crystal, space group, system, method, remark, result
Cs6AlSb3 (cesium aluminum antimonide), P21/m, "Sn-on-Sb substitution (8-fold site), 1 in 12", GGA-PBEsol, -, total magnetic moment per cell 1 μ_B; highest spin magnetic moment among all atomic sites 0.202 μ_B
Sc2InF7 (scandium indium fluoride), Cmmm, "neutral native F interstitial, 30-atom cell", GGA-PBEsol, -, total magnetic moment per cell 1 μ_B; highest spin magnetic moment among all atomic sites 0.281 μ_B
tetragonal zircon BVO, -, "Co-on-Bi substitution, 12.5% Co", r²SCAN, -, total magnetic moment per cell 4 μ_B; highest spin magnetic moment among all atomic sites 3.008 μ_B
Al2O3, Pbcn, "As substituting for O (site 1 of 2), 1 in 24", Hartree-Fock, -, total magnetic moment per cell 1 μ_B; highest spin magnetic moment among all atomic sites 0.410 μ_B
Cd2GeAs4, Pnma, "Mn-on-Cd substitution, 1 in 8", r²SCAN, -, total magnetic moment per cell 5 μ_B; highest spin magnetic moment among all atomic sites 4.388 μ_B
zinc orthovanadate, Cmce, "P-on-Zn substitution (site 1 of 2), 1 in 6", r²SCAN, -, total magnetic moment per cell 3 μ_B
CaAsN, P21/m, "neutral vacancy on the As sublattice, 48-atom cell", GGA-PBEsol, doubtful, total magnetic moment per cell 0.333 μ_B; highest spin magnetic moment among all atomic sites 0.051 μ_B
MgZn5S4Se2, P3m1, "neutral vacancy on the Zn sublattice (site 5 of 5), 36-atom cell", GGA-PBEsol, "doubtful: the moment doesn't fit the electron count, so bands are partly filled on this k-mesh", total magnetic moment per cell 0.672 μ_B; highest spin magnetic moment among all atomic sites 0.108 μ_B
SrCa2WN4 (strontium calcium tungsten nitride), Pmn21, "neutral vacancy on the N sublattice (site 1 of 3), 32-atom cell", GGA-PBEsol, -, total magnetic moment per cell 1 μ_B; highest spin magnetic moment among all atomic sites 0.040 μ_B
NaCuMnSe2 (sodium copper manganese selenide), Cm, "Zn-on-Cu substitution, 1 in 6", r²SCAN, doubtful, total magnetic moment per cell 0.141 μ_B; highest spin magnetic moment among all atomic sites 4.231 μ_B
Sr3In2As4, C2/m, "neutral Sr vacancy (5-fold site), 27-atom cell", optPBE-vdW, doubtful, total magnetic moment per cell 0.219 μ_B; highest spin magnetic moment among all atomic sites 0.036 μ_B
Ba2OFAt, C2/m, "Na-on-Ba substitution (5-fold site), 1 in 12", r²SCAN, -, total magnetic moment per cell 1 μ_B; highest spin magnetic moment among all atomic sites 0.476 μ_B
CaGe2O5, P-1, "C-on-O substitution (site 4 of 5), 10% C", r²SCAN, -, total magnetic moment per cell 2 μ_B
1T-TiS2, P-3m1, "Fe substituting for Ti, 1 in 9", MS0, -, total magnetic moment per cell 2.001 μ_B; highest spin magnetic moment among all atomic sites 1.838 μ_B
disilicon dinitride oxide, Cmc21, "Sb-on-O substitution, 25% Sb", GGA-PBEsol, -, total magnetic moment per cell 1 μ_B; highest spin magnetic moment among all atomic sites 0.312 μ_B
Sn2BiTaO6 (tin bismuth tantalum oxide), R3, "Ga-on-Sn substitution (site 2 of 2), 1 in 8", rVV10, -, total magnetic moment per cell 1 μ_B; highest spin magnetic moment among all atomic sites 0.167 μ_B
NaCr5Se8 (sodium chromium selenide), C2/m, "neutral vacancy on the Se sublattice (site 1 of 4), 28-atom cell", SCAN+rVV10, -, total magnetic moment per cell 32 μ_B; highest spin magnetic moment among all atomic sites 3.550 μ_B
Ga2Al2B3P7, Cm, "neutral P-on-B antisite (site 3 of 3), 42-atom cell", r²SCAN, "doubtful: the moment doesn't fit the electron count, so bands are partly filled on this k-mesh", total magnetic moment per cell 0.750 μ_B; highest spin magnetic moment among all atomic sites 0.085 μ_B
GeSi11, R3, "neutral Si vacancy (site 3 of 7), 48-atom cell", GGA-PBEsol, doubtful, total magnetic moment per cell 0.243 μ_B; highest spin magnetic moment among all atomic sites 0.023 μ_B
wolframite-type indium vanadate, -, "Se-on-In substitution, 1 in 8", GGA-PBEsol, -, total magnetic moment per cell 1 μ_B; highest spin magnetic moment among all atomic sites 0.314 μ_B
chalcopyrite-type zinc tin antimonide, -, "Cr-on-Sn substitution, 1 in 8", GGA-PBEsol, "doubtful: the moment doesn't fit the electron count, so bands are partly filled on this k-mesh", total magnetic moment per cell 2.76 μ_B; highest spin magnetic moment among all atomic sites 3.110 μ_B
K3NiO2 (potassium nickel oxide), P41212, "Co-on-Ni substitution, 1 in 4", r²SCAN, -, total magnetic moment per cell 5 μ_B; highest spin magnetic moment among all atomic sites 1.742 μ_B
FeBi2HfO6 (iron bismuth hafnium oxide), P21/c, "Pb-on-Bi substitution, 1 in 8", GGA-PBEsol, -, total magnetic moment per cell 17 μ_B; highest spin magnetic moment among all atomic sites 3.576 μ_B
orthorhombic iron disilicide, -, "Br-on-Fe substitution (site 1 of 2), 4.17% Br", GGA-PBEsol, -, total magnetic moment per cell 0.906 μ_B; highest spin magnetic moment among all atomic sites 0.122 μ_B
half-Heusler NbIrGe, F-43m, "neutral Nb vacancy, 24-atom cell", GGA-PBEsol, doubtful, total magnetic moment per cell 0.333 μ_B; highest spin magnetic moment among all atomic sites 0.049 μ_B
Pb4SSe2Te, Cmmm, "neutral Pb antisite on the Te site, 32-atom cell", r2SCAN+rVV10, -, total magnetic moment per cell 1.941 μ_B; highest spin magnetic moment among all atomic sites 0.546 μ_B
Cd3SeTe2, P63mc, "Sb substituting for Te (site 2 of 2), 1 in 12", GGA-PBEsol, doubtful, total magnetic moment per cell 0.480 μ_B; highest spin magnetic moment among all atomic sites 0.099 μ_B
MgCu2-type PuAl2, -, "neutral vacancy on the Al sublattice, 24-atom cell", B3PW91, doubtful, total magnetic moment per cell 0.000 μ_B; highest spin magnetic moment among all atomic sites 5.059 μ_B
La-Fe-Sn compound La3Fe2Sn7, P2/m, "Y-on-La substitution (next to 4 Fe and 10 Sn), 1 in 6", WC, doubtful, total magnetic moment per cell 5.29 μ_B; highest spin magnetic moment among all atomic sites 1.425 μ_B
Cu2Te2O5Cl2, P-4, "S-on-Cl substitution, 1 in 8", r2SCAN+D4, not the ground state, total magnetic moment per cell 7 μ_B; highest spin magnetic moment among all atomic sites 0.661 μ_B
vanadium(III) oxyfluoride, Pnma, "N-on-O substitution, 1 in 8", GGA-PBEsol, -, total magnetic moment per cell 15 μ_B; highest spin magnetic moment among all atomic sites 1.643 μ_B
InAl4BAs6, P3m1, "Ge-on-As substitution (site 4 of 6), 1 in 24", HSE, doubtful, total magnetic moment per cell 0.000 μ_B; highest spin magnetic moment among all atomic sites 0.000 μ_B